Q: What does r2SCAN give for tetragonal Co4ScGe6 [I-42m]?
A: The shortest Co–Ge bond length is 2.26 angstrom and the shortest Sc–Co bond length is 2.85 angstrom.

Q: What does r2SCAN+rVV10 give for C12H7Br2N [P21]?
A: The electron band mass is 8.40 m_0.

Q: What does r2SCAN give for monoclinic Au2Cu3 [C2/m]?
A: The G is 33.5 GPa, the E is 94.0 GPa, the lateral contraction ratio ν is 0.40, the calculated density is 13.8 g/cm3, the bulk modulus B is 157 GPa and the universal anisotropy is 2.0.

Q: What does HSE06 give for orthorhombic CoCeO3 [Cmcm]?
A: The maximum absolute local magnetic moment on Co (atomic-sphere integration) is 2.58 μ_B.

Q: What does r2SCAN give for tetragonal Zn3Pt4Nb [P4/mmm]?
A: The shortest Pt–Zn bond length is 2.65 angstrom and the shortest Nb–Pt bond length is 2.81 angstrom.

Q: What does r2SCAN give for orthorhombic ZnMg [Cmmm]?
A: The E_form is -0.08 eV per atom.
Measurements on ZnMg (phase not stated) find a formation enthalpy of -4 kcal/mol (298 K).

Task: estimate the r2SCAN result for CaIr4P3 [P4/mmm].
Answer: orbital-resolved DOS at EF for Ca 3d (eV⁻¹ per Ca atom) 0.16, orbital-resolved DOS at EF for Ir 5d (eV⁻¹ per Ir atom) 0.22 and orbital-resolved DOS at EF for P 3p (eV⁻¹ per P atom) 0.14

Task: estimate the r2SCAN result for tetragonal Pd3HfSr2Sb4 [P-4m2].
Answer: avg. Bader charge (Sr) 1.44 e, avg. Bader charge (Hf) 1.45 e, avg. Bader charge (Pd) -0.75 e and avg. Bader charge (Sb) -0.52 e

Task: estimate the r2SCAN result for orthorhombic SnSiP3 [Pnma].
Answer: bulk resistivity times mean free path along the axis where the product is largest 39.3 ×10⁻¹⁶ Ω m²

Q: What does r2SCAN give for monoclinic Mo2VS4 [C2/m]?
A: The average spin moment per V atom including induced moments is 2.71 μ_B.

Q: What does r2SCAN give for monoclinic K2Zn3Se4O12 [C2/c]?
A: The E_form is -1.33 eV per atom.

Task: estimate the r2SCAN result for cubic FeMn2Si [F-43m].
Answer: volume-normalised absorption cross-section of a small spherical particle in water over 400–700 nm 8.8 μm²/μm³ and volume-normalised absorption cross-section of a small spherical particle in water over 700–1350 nm 2.8 μm²/μm³